First-principles data

Compound; System; Method; Remark; Energy of the transition state relative to the gas-phase reactant [eV]
reaction Ni(iPr-amd)2* → Ni(iPr-amd)* + iPr-amd* on Al/Ni-terminated NiAl(110) precovered with 12.2 Al per nm²; 1.64 nm² cell, iPr-amd: N,N'-diisopropylacetamidinate; RPBE//rev-vdW-DF2; "the saddle has no imaginary mode on a rigid slab; the surface itself rearranges"; -0.39
elementary step CH3CH2I* → CH2CH2I* + H* on Cl-covered Ru(0001) with 5.9 preadsorbed Cl atoms per nm²; supercell area of 1.02 nm²; RPBE//rev-vdW-DF2; "the barrier may be too high, as the path starts above the reactants' lowest state; any barrier to entering the layer is left out"; 1.53